Calculated properties

Ba7Pd(BO3)6 (#148), absolute temperature 600 K by DFT-r2SCAN -> median heat-carrier MFP 8.7 nm, median group velocity of heat-carrying phonons 2.0 km s⁻¹, median heat-carrier lifetime 4.1 ps